Q: What does transition-state theory on RPBE//r2SCAN+rVV10 give for the etch step CH2F2(g) → CH2F (on 1 N) + F (on 1 Si), with the surface's N-Si parted (CH2F2 breaking its C-F bond) on bare (101̄0) surface of β-Si₃N₄ (1.32 nm² surface cell) (remark: not checked against measurements)?
A: The log (base 10) of the forward rate constant in 1/s at 25 °C, with the barrier measured from the start of the path is 11.6, the log (base 10) of the forward rate constant in 1/s at 250 °C, with the barrier measured from the start of the path is 11.9 and the log (base 10) of the forward rate constant in 1/s at 600 °C, with the barrier measured from the start of the path is 12.1.

Q: What does transition-state theory on HSE06-D3(BJ)//r2SCAN+rVV10 give for the reaction O-H* + AsCl3 → O-AsCl2* + HCl (first ligand exchange) on hydroxylated monoclinic-phase HfO₂(1̄11) at 2.3 terminal plus 2.3 bridging OH per nm² (1.31 nm² supercell) (remark: r2SCAN+rVV10 missed its lab check on barriers; the products lie above the transition state; the reference surface relaxed to a lower form; the surface rearranged as it relaxed)?
A: The base-10 logarithm of the forward reaction rate constant (s⁻¹) from the adsorbed complex at 100 °C is 7.2, the base-10 logarithm of the forward reaction rate constant (s⁻¹) from the adsorbed complex at 200 °C is 8.3, the base-10 logarithm of the forward reaction rate constant (s⁻¹) from the adsorbed complex at 300 °C is 9.0 and the base-10 logarithm of the forward reaction rate constant (s⁻¹) from the adsorbed complex at 400 °C is 9.5.

Q: What does transition-state theory on RPBE//r2SCAN+rVV10 give for the reaction O-AlEt(OH)* + H2O → O-Al(OH)2* + C2H6 (co-reactant's ligand exchange; following O-H* + AlEt3 → O-AlEt2* + C2H6 and then O-AlEt2* + H2O → O-AlEt(OH)* + C2H6; the grafted Al is bonded to one O and one OH of the surface) on α-cristobalite SiO₂(101) surface with 4.9 single silanol groups/nm² (1.63 nm² supercell) (remark: r2SCAN+rVV10 missed its lab check on barriers)?
A: The base-10 logarithm of the forward reaction rate constant (s⁻¹) from the adsorbed complex at 400 °C is 2.7.

Q: What does transition-state theory on HSE06-D3(BJ)//r2SCAN+rVV10 give for the reaction O-H* + O-Ti(OMe)3* → (O)2Ti(OMe)2* + MeOH (later ligand exchange; following O-H* + Ti(OMe)4 → O-Ti(OMe)3* + MeOH; the grafted Ti is bonded to one O and one OH of the surface) on hydroxylated anatase TiO2(001), with 4.7 terminal OH per nm² (1.28 nm² cell) (remark: r2SCAN+rVV10 missed its lab check on barriers; may be largely strain; the products lie above the transition state)?
A: The log10 of the rate constant in s⁻¹ at 100 °C is 1.2, the log10 of the rate constant in s⁻¹ at 200 °C is 3.4, the log10 of the rate constant in s⁻¹ at 300 °C is 4.9 and the log10 of the rate constant in s⁻¹ at 400 °C is 5.9.